Calculated properties

transition-state theory on r²SCAN+rVV10 run on (0001) surface of β-Si3N4 covered with NH2 (6.0 nm⁻²) and NH (6.0 nm⁻²), reaction Ta-N-H* + TiCl4 → Ta-N-TiCl3* + HCl (next cycle's ligand exchange; following N-H* + TaCl5 → N-TaCl4* + HCl and then N-TaCl4* + NH3 → N-TaCl3(NH2)* + HCl and then N-TaCl3(NH2)* + NH3 → N-TaCl2(NH2)2* + HCl and then N-TaCl2(NH2)2* + NH3 → N-TaCl(NH2)3* + HCl and then N-TaCl(NH2)3* + NH3 → N-Ta(NH2)4* + HCl; the grafted Ta is bonded to one NH of the surface), lateral cell size 1.50 nm² (remark: this method missed its lab check on barriers; a higher saddle may lie on the way; the products lie above the transition state; the saddle covers only a later part of the step) finished: log₁₀(k/s⁻¹) from the initial state at 100 °C = -1.4, log₁₀(k/s⁻¹) from the initial state at 200 °C = 1.8, log₁₀(k/s⁻¹) from the initial state at 300 °C = 3.9, log₁₀(k/s⁻¹) from the initial state at 400 °C = 5.4
transition-state theory on HSE06-D3(BJ)//r²SCAN+rVV10 run on Si(100)(2×1) with two H atoms per dimer (one on each Si), etch step (*Si)2(*SiH)Si• + CHF3(g) → (*Si)2(*SiH)SiF + CHF2(g) (the dangling bond taking F from CHF3), 1.18 nm² slab model (remark: this method missed its lab check on barriers; semilocal DFT tends to lower or remove radicals' barriers) finished: log10(r/s⁻¹) for barrier crossing per vacant site from the gas at 1 Torr and 25 °C = -18.8, log10(r/s⁻¹) for barrier crossing per vacant site from the gas at 1 Torr and 250 °C = -9.4, log10(r/s⁻¹) for barrier crossing per vacant site from the gas at 1 Torr and 600 °C = -4.2, log10 k (k in s⁻¹, reaction from the adsorbed state, 25 °C) = -10.5, log10 k (k in s⁻¹, reaction from the adsorbed state, 250 °C) = -0.4
DD-PBE0 on HSE06 geometries run on Si2N2O (Cmc21), Co on Si's site, charge -1, spin 2, about C1 symmetry, nucleus: Si with 1 O at 1.63 Å and 3 N at 1.68 to 1.74 Å, 2.96 Å from the atom with the most spin finished: atomic spin population (Voronoi partitioning) = 0.013 electrons
HSE06 run on sapphire (Al2O3), complex formed by Si at the Al position and Y at the Al position, lowest formation energy configuration for each q (remark: not checked against measurements) finished: lowest eigenvalue of the elastic dipole tensor in charge state +1, with the Fermi level at the VBM (positive for lattice expansion) = 14.0 eV, P2 (principal elastic dipole components ordered P1 ≤ P2 ≤ P3, positive = expansive), q = +1, EF = E_VBM = 16.5 eV, largest principal value of the elastic dipole tensor in charge state +1 with the Fermi level at the VBM (positive for lattice expansion) = 16.5 eV
RPBE//r²SCAN+rVV10 run on α-quartz SiO2 (10-10) slab, vicinal silanol coverage 7.6 nm⁻², etch step (*O)3SiF + Cl2(g) → (*O)2SiClF + *OCl (Cl2 breaking the Si-O back bond), 1.31 nm² slab model (remark: r2SCAN+rVV10 missed its lab check on barriers; a lower path may exist; the reference surface relaxed to a lower form) finished: ΔE‡ relative to the adsorbed reactants = 4.21 eV, energy of the transition state with respect to the infinitely separated reactants = 4.29 eV, backward barrier = 0.85 eV, overall energy barrier (largest rise from any state to a later one) = 4.29 eV
PBEsol on rescaled r²SCAN geometries run on Au (Fm-3m), free-standing 1.19 nm thick (111) film, 5 atomic layers, with 6.8 H atoms/nm² adsorbed in an ordered layer on the top face, 300 K, current along [10-1] (remark: not checked against measurements) finished: Sharvin conductance per width GSh/W at a Fermi-level offset of -0.2 eV = 10.1 G₀/nm, Sharvin conductance per width GSh/W at a Fermi-level offset of -0.1 eV = 10.1 G₀/nm, Sharvin conductance per width GSh/W at a Fermi-level offset of +0.1 eV = 10.4 G₀/nm, Sharvin conductance per width GSh/W at a Fermi-level offset of +0.2 eV = 11.1 G₀/nm
PBEsol on HSE06 geometries run on hexagonal La2O3 (P-3m1), vacancy of O next to a vacancy of O, charge +1, spin 1/2, on the O site with 6 La at a mean 2.73 Å and the O site with 4 La at a mean 2.39 Å, about Cs symmetry, nucleus: La with 6 O at 2.33 to 2.74 Å, 6.94 Å from the atom with the most spin finished: atomic spin population (Voronoi partitioning) = 0.064 electrons
r²SCAN+rVV10 run on bare cubic TaN(100), distorted, Sn atom (in ClSn; bonded to Cl, and to Ta of the surface) of reacted SnCl4 (split into Cl2Sn (on Ta) and 2 × Cl (on Ta)), coverage 0.65 per nm² (remark: the thin slab distorts; the surface is metastable, as it has a lower form; other products may be lower) finished: d(Sn–Cl) = 2.79 Å, bond length between adsorbate Sn and surface Ta = 2.91 Å, height h above the top non-H atom of the adsorbate-free slab = 2.3 Å
r2SCAN run on Ga at the Cu(111)/α-quartz SiO2(0001) coincidence interface with O-terminated SiO2, interfacial solute density of one atom per 0.66 nm², 4:1 surface cells in coincidence at 0°, SiO2 side strained by 2.8% and 2.8% (remark: not checked against measurements; an idealized interface, with no sites tried inside the SiO2; the conductor would break within itself first; the bare oxygen-rich face may have a lower form) finished: ΔE_seg (free surface) for a solute moving from a bulk Cu substitutional site onto the Cu fracture surface, negative if bound = -0.55 eV
r2SCAN run on amorphous In-Ga-Zn-O (In:Ga:Zn = 1:1:4), Zn atom (bonded to 4 O; 2.48 Å from the defect) at interstitial H (charge -1; as a hydroxyl; nearest metals Zn at 2.5 Å, In at 2.6 Å, Zn at 2.9 Å, In at 2.9 Å and Zn at 3.4 Å) (remark: such values missed their lab check; a learned potential made the glass; metals trap two of the electrons, and in HSE06 such forms are almost never as stable as charge +1; includes a lasting rearrangement of the glass) finished: ⁶⁷Zn NMR quadrupolar coupling parameter C_Q = 28.7 MHz, ηQ = 0.26
r2SCAN run on low-density a-InGaZnO4 model with ρ = 5.24 g·cm⁻³, Ga atom (neighbours O at 1.83, 1.84 and 1.85 Å; H at 1.52 Å; nearest metal Ga at 2.97 Å; 1.52 Å from the defect) at an O vacancy with one H 3.1 Å away (charge -1; as H on metal; the missing O was bonded to 1 In, 2 Ga and 1 Zn; the metals nearest to the vacant site are Zn at 1.6 Å, In at 2.0 Å, Ga at 2.3 Å, In at 3.2 Å and Ga at 3.4 Å) (remark: such values missed their lab check; a learned potential made the glass; it may ionize in a larger cell; metals trap two of the electrons, and in HSE06 such forms are almost never as stable as charge +1) finished: ⁷¹Ga C_Q = -21.6 MHz, ηQ = 0.56
r²SCAN+rVV10 run on ferroelectric o-phase (Pca21) HfO2 (001) layer between two grounded Mo (110) contacts, 8 cation planes thick, bcc Mo strained to fit the film, abrupt single-domain model, polarization counted from cubic fluorite, with 1/2 O added for each outermost cation at its top interface (remark: not checked against measurements; such voltages were far off in lab checks, mostly with the wrong sign) finished: built-in potential at zero displacement field (top minus bottom electron barrier) = -0.38 V
rev-vdW-DF2 run on Si2H6* → 2 SiH3* on Si-terminated TaSi2(10-12) with 7.9 CH3O/nm² preadsorbed, lateral cell area: 1.53 nm² (remark: the layer has a lower arrangement that the search missed; the surface itself rearranges; counts from the reactant's rearranged layer; the top may be too high, as its layer is in a higher form than the reactant's; the search may have missed a lower arrangement of the layer; may include a further rebuilding of the surface) finished: r‡(Si–Si), breaking bond = 3.49 Å, abs(ν_imag) at the TS, rigid slab = 74 cm⁻¹, transition-state net Bader charge of the adsorbate = -0.61 e, E_ZPE(TS) − E_ZPE(IS) = 0.00 eV
HSE06 run on Zn4SeS3 (P-43m), Ge on Se's site, an ordered alloy finished: zero-phonon line for hole capture in charge state -1 = 1.76 eV, Franck-Condon shift dFC for capture of a hole by a center of charge -1 = 0.49 eV, average vibrational quantum for hole capture by a center of charge -1 = 25 meV, lower bound to the Huang-Rhys S factor for hole capture at a centre in charge state -1 = 19.6, classical barrier for nonradiative hole capture in charge state -1 = 0.82 eV, peak emission energy Eem for hole capture at charge -1 (if radiative) = 1.27 eV
LAK on r²SCAN geometries run on amorphous In-Ga-Zn-O (In:Ga:Zn = 1:1:2), O atom (bonded to 1 Ga and 2 Zn; 3.03 Å from the defect) at an O vacancy holding one H (charge +1; as H on metal; the missing O was bonded to 1 In, 1 Ga and 2 Zn; nearest metals Ga at 1.8 Å, Zn at 2.2 Å, In at 2.5 Å, Zn at 2.9 Å and Ga at 3.2 Å) (remark: such values missed their lab check; a learned potential made the glass) finished: C_Q(¹⁷O) = 3.94 MHz
G0W0 from r²SCAN + r²SCAN relaxation energies run on HfSiO4 (I41/amd), Pt at the Hf position (remark: spin-orbit coupling matters here, and is left out; less sure for a partly filled d or f shell; the host's gap may be too narrow; not converged with the cell's size; not checked against measurements) finished: trap level Et − Ev (0/-) = 3.08 eV, trap level Et − Ev (-/2-) = 4.34 eV